[PBEsol on HSE06+D3(BJ) geometries] amorphous SiO₂/monolayer MoS₂ stack, S vacancy with added 2 F (charge +2; 1.2 Å into the monolayer MoS2 from the interface; nearest its centre are F at 1.3 Å, Mo at 2.2 Å and S at 2.2 Å) in a stack (remark: atoms' shifts narrowly missed their lab check; one small model of the interface): initial-state Mo 3d BE shift due to the defect for the atom with the higher of 2 distinct values 3.4 Å from its center = 1.25 eV, change in initial-state O 1s binding energy caused by the defect at one atom 3.4 Å from its centre = 0.39 eV, change in initial-state S 2p binding energy caused by the defect at one atom 3.6 Å from its centre = 1.12 eV, average initial-state S 2p BE shift due to the defect for 2 atoms 3.8 Å from its center = 0.88 eV, change in initial-state O 1s binding energy caused by the defect at one atom 4.2 Å from its centre = 0.42 eV, change in initial-state S 2p binding energy caused by the defect at one atom 4.2 Å from its centre = 0.84 eV